Formula	Symmetry	System	Theory	Remark	E_min of Xe ions to transfer E_d (any surviving defect) [eV]	Minimum electron kinetic energy to reach the recoil threshold for any residual lattice damage [keV]
InGaZnO4	-	recoiling O atom, layered, Ga/Zn-ordered structure, axes b < a < c, bonded to 2 Ga and 2 Zn, 182-atom cell at 0 K, kicked along [-0.03 -1 -0.16], 44° from pointing at a bonded neighbour, on a line that passes 0.7 Å from the Ga atom 3.9 Å ahead	r²SCAN molecular dynamics	this method missed its lab check in oxides; may be off, as a trajectory didn't conserve energy well; may depend on the k-points and the cell's size; from the kinematics of one head-on collision with a free atom	42.3	108
SiC	P63mc	recoiling C atom, 4H polytype, on one of the polytype's inequivalent sites, bonded to 4 Si, 192-atom cell at 0 K, kicked about 3° off [0001], 68° from pointing at a bonded neighbour, on a line that passes 0.2 Å from the Si atom 3.1 Å ahead	r²SCAN molecular dynamics	not checked against measurements; from the kinematics of one head-on collision with a free atom	303	373
HfO2	-	O knock-on, m-phase (baddeleyite), a < b < c, β = 99°, 4 hafnium neighbours, supercell of 192 atoms at 0 K, launched along [1 0.58 -0.25], 31° from pointing at a bonded neighbour, closest approach of the path line 1.0 Å to the O atom 2.8 Å ahead	r²SCAN molecular dynamics	this method missed its lab check in oxides; from the kinematics of one head-on collision with a free atom	88.3	207
WSe2	-	recoiling Se atom, 2H polytype, bonded to 3 W, 150-atom cell at 0 K, at r2SCAN+rVV10's lattice, kicked along [-1 0.24 0.76 0.03], 38° from pointing at a bonded neighbour, on a line that passes 1.0 Å from the Se atom 3.1 Å ahead	r²SCAN molecular dynamics	not checked against measurements; from the kinematics of one head-on collision with a free atom	27.7	592